compound & case & theory & remark & d(Al–C) in the adsorbate [Å] & d(Al–H) in the adsorbate [Å] \\
\hline
AlH(CH$_3$)$_2$ on the CO-modified RuAl(100) slab (aluminum termination, initial CO surface density 11.2 per nm²) & 1.07 nm² cell & rev-vdW-DF2 & an adsorbed state may be short-lived & 1.96 & 1.60 \\